Computed values

Calculations on a (11-20) slab of IrPd₅ (P-6m2) (thickness t = 6.8 Å) with vdW-DF3-opt2 yield a calculated band gap of 0.00 eV.
With PET-OMAD-S (machine-learned potential), we obtain for v_Ti× in TiPd₅Sb (P4/mmm) (supercell size: 28 atoms, reference: pure elements) a defect formation energy of 3.37 eV.
Calculations on v_P× (next to 2 Al and 2 In) in In₂GaAl₃P₆ (C2) (supercell size: 36 atoms, reference: pure elements) with GGA-PBEsol yield a defect formation energy of 2.88 eV.
With r2SCAN+rVV10, we obtain for VCr₃Rh₂₀ (Fmm2) a density of states within about 0.4 eV of the Fermi level of 1.103 states/eV per atom and an energy of mixing from CrRh5 and VRh5 in the P-62m structure of -1.551 meV/atom.